Q: What does r2SCAN give for zinc-blende GaN [F-43m]?
A: The bulk modulus is 198 GPa.
Experiment gives GaN (hexagonal, P63mc) a bulk modulus of 188 GPa.

Q: What does r2SCAN+rVV10 give for tetragonal ZrOS [I4̄m2, #119]?
A: The hole mass (harmonic mean over directions) is 0.795 m_e.